Computed values

crystal & symmetry & functional & remark & bulk positron lifetime [ps] \\
\hline
beta-tantalum & P4$_{2}$/mnm & r2SCAN, with the LDA for the positron & - & 118 \\
NiZnGa & Pnma & r2SCAN, with the LDA for the positron & - & 118 \\
Hf$_{2}$GaC & P6$_{3}$/mmc & r2SCAN, with the LDA for the positron & may be too short & 134 \\
pyrochlore gadolinium stannate & - & two-component LDA & - & 153.1 \\
LaMnGe$_{2}$ & Cmcm & r2SCAN, with the LDA for the positron & - & 171.8 \\
BaBe2N2 & I4/mcm & r2SCAN, with the LDA for the positron & - & 171 \\
La$_{3}$Sn & Pm$\bar{3}$m & r2SCAN, with the LDA for the positron & - & 194.2 \\
CdZn$_{3}$Se$_{4}$ & P$\bar{4}$3m & r2SCAN, with the LDA for the positron & - & 241 \\
La$_{3}$AgSn$_{3}$ & C2/m & r2SCAN, with the LDA for the positron & - & 216.7 \\
defect chalcopyrite HgGa2Se4 & I-4 & r2SCAN, with the LDA for the positron & - & 243 \\